Crystal & Symmetry & Case & Theory & Remark & Result \\
\hline
ordered Cs$_{0.5}$Li$_{0.5}$I & P4/nmm & - & HSE06 & - & calculated maximum gap around the Fermi energy 4.529 eV; calculated E$_{gap}$ (HOMO-LUMO) 4.529 eV \\
RuCoNi2 & R-3m & (10-10) surface, 6.6 Å film & r²SCAN & doubtful & work function Φ 4.6 eV \\
hexagonal GeSb4Te7 & P-3m1 & Ta substituting for Sb (site 2 of 2), 1 in 12 & r2SCAN+rVV10 & - & cell length a 4.269 Å; c lattice constant 23.77 Å; ⟨d⟩ from the doped site to its 6 NNs 2.838 Å; relative change in volume per atom -0.559 % \\
Sc$_3$NiAu$_2$ & P$\bar{3}$m1 & - & r²SCAN & - & density of electronic states g(E) within roughly 0.4 eV on either side of the Fermi level 0.688 states/eV per atom \\
Zr$_2$PtPdAl$_2$ & P$\bar{6}$m2 & Au$_{\mathrm{Pd}}$ center, 1 of 6 replaced & r²SCAN & - & cell length a 4.519 Å; c lattice constant 5.881 Å; ⟨d⟩ from the doped site to its 11 NNs 2.905 Å; relative change in volume per atom 0.641 % \\
Ti$_4$Nb$_4$Mo$_4$CoCu$_3$ & P$\bar{4}$3m & - & PBEsol & - & density of electronic states g(E) within roughly 0.4 eV on either side of the Fermi level 0.893 states/eV per atom; spin polarization around the Fermi energy -0.32 %; maximum zone-centre phonon frequency ω$_{max}$ of the modelled cell 270.8 cm⁻¹; maximum local spin moment 0.793 μ_B; E$_{mix}$ (ref. TiNbMoCo and TiNbMoCu, both F$\bar{4}$3m) 9.101 meV atom⁻¹ \\
gamma′-Ni$_3$Al & Pm$\bar{3}$m & Li$_{\mathrm{Ni}}$ center, 1 of 24 replaced & r²SCAN & - & density of electronic states g(E) within roughly 0.4 eV on either side of the Fermi level 0.641 states/eV per atom; spin polarization around the Fermi energy -44.93 %; M$_{tot}$ per cell 5.858 μ_B; maximum local spin moment 0.375 μ_B \\
CaPd4In2 & - & (100) film, about 8 Å thick (on the ordered crystal's own axes) & r²SCAN & - & work function Φ 4.3 eV \\